compound & system & theory & remark & result \\
\hline
Si(100)-(2×1), with one H on each dimer atom & etch step (*Si)Si(OH)3 + H2O(g) + NH3(g) → *SiH + NH3(g) + Si(OH)4(g) (H2O breaking the last Si-Si back bond, with NH3 as the proton's relay; once the site has reacted with 2 H2O), 1.18 nm² cell & ωB97M-V//r²SCAN+rVV10 with a CCSD(T) cluster correction & not checked against measurements & total binding energy of the two co-adsorbed molecules before reaction (negative if bound) -0.92 eV; ΔE (separated reactants → separated products) -1.10 eV; reaction energy to the adsorbed products, referenced to the separated reactants, excluding desorption -1.80 eV; E$_{des}$ of both gaseous products 0.70 eV \\
a-SiO$_{2}$ surface, OH coverage 4.1 nm⁻² & etch step (*O)2SiF(OH) + HF(g) + H2O(g) → (*O)2SiF2 + H2O(g) + H2O(g) (HF replacing OH, with H2O as the proton's relay), one Si at the site coordinated before the step to F at 1.59 Å and O at 1.59, 1.61 and 1.63 Å, 1.45 nm² simulation cell & ωB97M-V//r²SCAN+rVV10 & not checked against measurements; one patch of a glass that a learned potential made; one site of one small amorphous model; the reference surface relaxed to a lower form; the surface is metastable, as it has a lower form & total binding energy of the two co-adsorbed molecules before reaction (negative if bound) -1.22 eV; ΔE (separated reactants → separated products) -0.27 eV \\
a-InGaZnO$_{4}$ surface, OH coverage 6.9 nm⁻² & etch step *Ga + *OH + HF(g) + H2O(g) → *Ga-F + H2O(g) + H2O(g) (HF turning OH into H2O, with H2O as the proton's relay, with its F going to Ga), surface unit cell of 1.16 nm² & rev-vdW-DF2//r²SCAN+rVV10 & not checked against measurements; one patch of a glass that a learned potential made; the surface is metastable, as it has a lower form & total binding energy of the two co-adsorbed molecules before reaction (negative if bound) -1.65 eV; ΔE (separated reactants → separated products) -0.36 eV; overall reaction energy at the most favorable site found, separated reactants to separated products -0.35 eV; reaction energy to the adsorbed products, referenced to the separated reactants, excluding desorption -1.59 eV; E$_{des}$ of both gaseous products 1.23 eV \\
β-Si3N4(0001) with 6.0 OH and 6.0 NH per nm² & etch step (*N)2(*NH)SiF + HF(g) + HF(g) → (*N)2SiF2···*NH2 + HF(g) (HF adding across the Si-N back bond (to *NH), with a second HF as the proton's relay), 1.50 nm² cell & rev-vdW-DF2//r²SCAN+rVV10 & not checked against measurements; the surface is metastable, as it has a lower form & total binding energy of the two coadsorbed reactants relative to the free molecules and surface (negative if bound) -1.01 eV; ΔE$_{rxn}$ with reactants and products at infinite separation 0.30 eV; E(adsorbed products) − E(separated reactants) -0.34 eV; E$_{des}$ of the gaseous product 0.64 eV \\
H-covered Ge(110) with one adatom bound to each topmost Ge & etch step (*Ge)(*GeH)2GeH + HF(g) + H2O(g) → (*Ge)(*GeH)GeHF + *GeH2 + H2O(g) (HF breaking the Ge-Ge chain bond, with H2O as the proton's relay), 1.36 nm² supercell & rev-vdW-DF2//r²SCAN+rVV10 & not checked against measurements & total binding energy of the two coadsorbed reactants relative to the free molecules and surface (negative if bound) -0.65 eV; ΔE$_{rxn}$ with reactants and products at infinite separation 0.60 eV; E(adsorbed products) − E(separated reactants) 0.33 eV; E$_{des}$ of the gaseous product 0.26 eV \\
Si$_{0.5}$Ge$_{0.5}$(100) 2×1 with a single H bonded to each dimer atom & etch step (*Ge)Ge(OH)3 + H2O(g) + H2O(g) → *GeH + Ge(OH)4(g) + H2O(g) (H2O breaking the last Ge-Ge back bond, with a second H2O as the proton's relay; once the site has reacted with 2 H2O), surface unit cell of 1.22 nm² & rev-vdW-DF2//r²SCAN+rVV10 & not checked against measurements; one random arrangement of the alloy & total binding energy of the two co-adsorbed molecules before reaction (negative if bound) -0.97 eV; ΔE (separated reactants → separated products) 0.33 eV; reaction energy to the adsorbed products, referenced to the separated reactants, excluding desorption -0.50 eV; E$_{des}$ of both gaseous products 0.83 eV \\
amorphous HfO$_{2}$ (6.7 F nm⁻²) & etch step *HfF5 + *O + HF(g) + H2O(g) → *HfF5-F + *O-H + H2O(g) (HF splitting its H-F bond over HfF5 and O, with H2O as the proton's relay), at a site where one Hf atom starts bonded to F at 1.89, F at 2.06, F at 2.09, F at 2.15, F at 2.16, O at 1.96 Å, 1.19 nm² cell & ωB97M-V//r²SCAN+rVV10 & not checked against measurements; one patch of a glass that a learned potential made; one site of one small amorphous model; the surface is metastable, as it has a lower form & total binding energy of the two co-adsorbed molecules before reaction (negative if bound) -1.90 eV; ΔE (separated reactants → separated products) -0.58 eV; overall reaction energy at the most favorable site found, separated reactants to separated products -0.88 eV; reaction energy to the adsorbed products, referenced to the separated reactants, excluding desorption -1.48 eV \\
F/H-terminated AlN(10-10) (one F per surface Al, one H per surface N) & etch step *AlF + *NH + HF(g) + H2O(g) → *AlF-F + *NH-H + H2O(g) (HF splitting its H-F bond over AlF and NH, with H2O as the proton's relay), 0.93 nm² supercell & HSE06-D3(BJ)//r²SCAN+rVV10 & not checked against measurements & total binding energy of the two coadsorbed reactants relative to the free molecules and surface (negative if bound) -1.12 eV; ΔE$_{rxn}$ with reactants and products at infinite separation 1.01 eV; E(adsorbed products) − E(separated reactants) 0.53 eV; E$_{des}$ of the gaseous product 0.48 eV \\